Calculations on Sc2V2AsP3O16 (Cm) with hybrid DFT (HSE06) yield a total magnetic moment per atom of 0.17 μB/atom. Calculations on ZrFeP (No. 62) with MACE-MPA-0 (machine-learned potential) yield an E_form of -1.07 eV/atom. Calculations on an iron dopant on an indium site (next to 2 In and 10 Sr) in Sr7In3O2 (No. 10) (1 out of 6) with HISS yield a DOS near E_F (about ±0.4 eV) of 0.330 states/eV per atom, a spin polarisation near the Fermi level of 4.28 %, a net spin magnetization integrated over the cell of 3.549 μ_B and a maximum spin magnetic moment on a single atom of 3.109 μ_B. Calculations on ZrMoO4 (No. 65) with DFT (LDA) yield a total magnetic moment per atom of 0.33 μB/atom. Calculations on a boron dopant on a carbon site (next to 3 Si and 1 W) in WSi5C6 (No. 3) (1 out of 12) with DFT (r2SCAN) yield an energy of substitution of 0.20 eV. Calculations on La6SbAs2Br6 (No. 162) with r2SCAN+D3(BJ) yield a theoretical band gap of 0.00 eV. With OFR2, we obtain for a lead dopant on a gallium site (5-fold site) in La2Pt4NiGa3 (No. 21) (1 out of 9) (remark: doubtful: it includes the strain energy of another functional's geometry) an energy of substitution of 1.40 eV. With DFT (r2SCAN), we obtain for Mo2CoRh3Cu2 (No. 21) a mean separation ⟨d⟩ between cobalt and its 12 closest neighbors of 2.641 Å. Calculations on Ge substituting for Al in antiperovskite La3AlN (Pm-3m) (1 in 8) with MACE-MPA-0 (machine-learned potential) yield an energy of substitution of -0.76 eV. With HSEsol, we obtain for BeZnS2 (No. 8) a theoretical direct band gap of 4.293 eV. With PET-OMat-S (machine-learned potential), we obtain for Fe3Co4Ge2 (No. 164) an E_form of -0.14 eV/atom. Calculations on a freestanding sheet of TeSe2 (No. 166) (number of layers: 5) with r2SCAN+D3(BJ) yield an E_vac − E_VBM of 5.60 eV.